Crystal	Functional	Remark	Result
TaGe2 on Si(001)	r²SCAN	-	interface energy 1.14 J/m²
Yb₃Si₅ on top of beryllium telluride (001)	r2SCAN with HSE06 band edges	this method failed a lab check: a barrier's change between two contacts on one III–V crystal; this method failed a lab check: a barrier's change between two nitrides or other such compounds on Si or Ge	electron barrier 1.43 eV; hole barrier 0.979 eV
InAsP (62.5% P)/In₀.₇₅Al₀.₂₅As₀.₅P₀.₅ heterojunction grown on In₀.₇₅Al₀.₂₅As(001)	HSE06 with spin–orbit coupling	-	electron barrier from the first layer into the second 0.266 eV; hole barrier from the first layer into the second 0.0342 eV; calculated first layer's gap 0.910 eV; calculated second layer's gap 1.21 eV
P6̄m2 tantalum nitride (101̄0)/I4₁/amd hafnium silicate (110) interface	r2SCAN+rVV10 with HSE06 band edges	this method failed a lab check: a barrier's change between two metals on one substrate	electron barrier 3.81 eV; hole barrier 3.48 eV
Fm3̄m lead selenide (100)/P3m1 CuScS₂(112̄0) heterojunction	r2SCAN+rVV10 with HSE06 band edges	-	valence offset (film less substrate) 0.0745 eV; conduction offset (film less substrate) -1.46 eV
Fm3̄m silver(110) deposited on Pmn2₁ Cu₂CdSiS₄(010)	r2SCAN+rVV10	-	shortest distance across 2.57 Å; interface dipole -0.379 eV
zirconium silicon selenide contact to ML platinum diselenide	r2SCAN+rVV10	-	unrelaxed work of separation 0.283 J/m²; spacing 3.35 Å; work function of the contact 4.90 eV; change of vacuum level on adding the sheet 0.155 eV
Fm3̄m silver chloride (110) deposited on R3̄ calcium stannate (011̄2), coincidence cell 4	r2SCAN+rVV10	-	work of separation 1.04 J/m²; shortest distance across 2.27 Å; interface dipole 1.18 eV
InGaP (50% In)/In₀.₅Al₀.₅As₀.₈₇₅P₀.₁₂₅ heterojunction grown on GaAs(001)	HSE06 with spin–orbit coupling	-	electron barrier from the first layer into the second -0.0130 eV; hole barrier from the first layer into the second -0.298 eV; calculated first layer's gap 1.94 eV; calculated second layer's gap 1.63 eV
Fm3̄m argon(100)/Cmce Bi₂TeO₆(010) heterojunction	r2SCAN+rVV10 with HSE06 band edges	-	valence offset (film less substrate) -3.03 eV; conduction offset (film less substrate) 4.41 eV
a-Be₀.₉In₀.₁O₁.₀₅ on top of 4H-SiC	r2SCAN with hybrid band edges	a learned potential made the glass; this method failed a lab check: barrier for electrons	electron barrier 0.520 eV
bilayer with magnesium chloride on top of Bi₂Te₂S	r2SCAN+rVV10 with HSE06 band edges	this method failed a lab check: barrier for holes	hole barrier from the lower sheet into the upper 3.58 eV